Simulation summary

* SnGe (P-3m1), P = 4 GPa: r²SCAN+SOC density of states within about 0.2 eV of the Fermi energy 0.189 states/eV per atom, mean carrier speed at the Fermi energy 4.740 10⁵ m/s
* TaV2C2 (Immm): DFT-LDA density of states within about 0.2 eV of the Fermi energy 0.482 states/eV per atom
* SrCaAu2Ga2 (P-3m1): r²SCAN density of states within about 0.2 eV of the Fermi energy 0.501 states/eV per atom
* Ta4NiAl (I422), lattice fixed to that of Zr4NiAl: r²SCAN density of states within about 0.2 eV of the Fermi energy 0.924 states/eV per atom, polarization-averaged intraband plasma energy 2.555 eV, ab-plane unscreened plasma frequency 2.164 eV, Drude plasma energy ħω_p along the c axis 3.196 eV, orientationally averaged ρλ figure of merit 17.53 10⁻¹⁶ Ω m², in-plane ρ0 × λ (⊥ c) 22.21 10⁻¹⁶ Ω m²
* LaScPt2 (Amm2), on the lattice of LaYPt2: HISS density of states within about 0.2 eV of the Fermi energy 0.544 states/eV per atom, mean carrier speed at the Fermi energy 4.729 10⁵ m/s
* PdNO2F6 (Cmmm), at 1.5 GPa: r²SCAN density of states within about 0.2 eV of the Fermi energy 0.502 states/eV per atom, electron spin polarization in an energy window around EF -92.06 %, largest on-site spin moment 0.375 Bohr magnetons
* LaZrCo2Si2 (P-3m1), biaxially strained by -3% in the (0001) plane: GGA-PBEsol density of states within about 0.2 eV of the Fermi energy 0.933 states/eV per atom, total energy per atom referenced to zero strain 21.34 meV atom⁻¹, mean biaxial stress (tension positive) -6.055 GPa
* SnSe2 (R3m): rVV10 (remark: doubtful: it relaxed to a cell whose proportions differ from the given one's by over 8%) density of states within about 0.2 eV of the Fermi energy 0.454 states/eV per atom, mean carrier speed at the Fermi energy 6.117 10⁵ m/s